Simulation summary

BaMnN3 in Cmcm by r2SCAN => min. optical phonon freq. at Γ (imag. as negative) -58.89 1/cm
La₆Ag₅Al in Cmmm by PBEsol => min. optical phonon freq. at Γ (imag. as negative) 13.06 1/cm
TaW₄Mo in P-3m1 by PET-OMAD-S (machine-learned potential) => min. optical phonon freq. at Γ (imag. as negative) 138.4 1/cm
TiTaO₄ in P2₁/c by PBEsol => min. optical phonon freq. at Γ (imag. as negative) 78.97 1/cm
MgAuAg₃ in Cmcm by MACE-MPA-0 (machine-learned potential) => min. optical phonon freq. at Γ (imag. as negative) 50.37 1/cm
ZrCo₄P₂ in P4₂/mnm by PBEsol => min. optical phonon freq. at Γ (imag. as negative) 135.0 1/cm
AlB₂P₂As in C2 by PBEsol => min. optical phonon freq. at Γ (imag. as negative) 130.2 1/cm
CsNa5Bi2 in P3m1 by SevenNet-l3i5 (machine-learned potential) (remark: doubtful: it relaxed to a cell whose proportions differ from the given one's by over 8%) => min. optical phonon freq. at Γ (imag. as negative) 17.80 1/cm
CdIn2GeAs4 in I-42m by PBEsol => min. optical phonon freq. at Γ (imag. as negative) 45.37 1/cm
Nb₅S₂ in I4/mmm by MACE-MPA-0 (machine-learned potential) => min. optical phonon freq. at Γ (imag. as negative) 45.60 1/cm
Ti4Mo3 in C2/m by PBEsol => min. optical phonon freq. at Γ (imag. as negative) 152.8 1/cm
CoPdNi2 in P4/mmm by EAM (force field) => min. optical phonon freq. at Γ (imag. as negative) 110.2 1/cm